DFT results

Compound, Symmetry, Method, Debye temperature ΘD from the average sound velocity [K]
SrCuInS3, Cmcm, PBEsol, 244.2
Mg2SiGeAs4, "I-4, tetragonal", PBEsol, 297.8
Li4HfS4, "I-42m, tetragonal", HSE12s, 274.6
NbNi2, "Cmcm, orthorhombic", PBEsol, 377.9
ZrIr2Pt, "P4/mmm, tetragonal", HSE12s, 421.9
LiBa2AgAs2, "P-6m2, hexagonal", PBEsol, 261.0
PbSiGe2, "Pmm2, orthorhombic", GAM, 257.3
Bi2Se2Te, "Immm, orthorhombic", PBEsol, 142.6
Cr2NiAu3Pd2, Fmmm, SevenNet-0 (machine-learned potential), 218.4
Ga3Al2As4Sb, "Imm2, orthorhombic", PET-OMat-S (machine-learned potential), 317.5
HfZrCB, "P4/mmm, tetragonal", r2SCAN, 529.3
KScIn2Br6, "R3, rhombohedral", PBEsol, 93.03
PtZnSi, "F-43m, cubic", PBEsol, 155.8
CuMn2As2O8, P-1, PBEsol, 346.6
MgCdHgTe3, "P-4m2, tetragonal", PBEsol, 154.7
Cs3KAu2P2, "Pm, monoclinic", PBEsol, 116.0
TaPd2In, "P4/mmm, tetragonal", HSE06, 263.8
CaZn2TeO6, "R3, rhombohedral", PBEsol, 448.5
NaBeP, "P4/nmm, tetragonal", PBEsol, 545.7
CaPbTe2, "R-3m, rhombohedral", r2SCAN, 204.3
Ag2SnSTe2, Cmc21, PET-OMat-S (machine-learned potential), 154.3
MoPt2Ag, "P4/mmm, tetragonal", PBEsol, 327.4
BeGa2Te3Se, "P1, triclinic", B3LYP+SOC, 237.1
ordered GaP0.25As0.75, "Pm, monoclinic", PET-OMAD-S (machine-learned potential), 325.9